DFT results

Calculations on the reaction B-O + NH3 → B-NH2 + H-O of one molecule with one B-O bond in borophosphosilicate glass with three B and two P to 14 Si (modelled as Si28B6P4O75) (at one 1.36 Å bond picked as typical, with the attacked B bonded to 3 O, and the leaving O to 1 B and 1 Si at an angle of 127° to the bond, in the product) with r2SCAN+rVV10 (remark: the glass is a bond-switching model) yield a r(B_attacked–O_leaving) of 3.20 Å, a separation between the B under attack and the incoming molecule's N of 1.39 Å, a distance between the attacking molecule's nitrogen and the transferring hydrogen of 3.69 Å and a distance d(O–H) between the leaving and transferred atoms of 0.97 Å.